Simulation summary

crystal & case & theory & remark & result \\
\hline
α-Al$_2$O$_3$(0001) (hydroxylated, bridging OH: 15.3 nm⁻²) & band of the Hf-Cl stretch of Cl bonded to Hf (one mode per cell) at the reacting site after the step O-H* + O-HfCl3* → (O)2HfCl2* + HCl (earlier: HfCl4 binds at O-H and loses Cl as HCl), 1.4 nm² cell & r2SCAN+rVV10 & such values missed their lab check in r2SCAN+rVV10; the product may have lower forms; less sure, as it couples to atoms that were held & ω$_{harm}$ 329 1/cm; harmonic frequency with H replaced by D 325 1/cm \\
otherwise clean Si$_{0.75}$Ge$_{0.25}$(001)(2×1) of an unrelaxed epilayer lattice-locked to silicon, −1.0% biaxial strain & reaction H* + H* → H2(g) (recombinative desorption) at the two atoms of one dimer (Si-H and Ge-H), 2.36 nm² cell & r2SCAN+rVV10 & not checked against measurements; one random arrangement of the alloy; other bonds change too; the surface rearranged as it relaxed & energy of reaction to the separated products 1.59 eV; reaction energy ΔE before by-product desorption, products adsorbed 1.53 eV; desorption energy of the gas-phase product 0.06 eV \\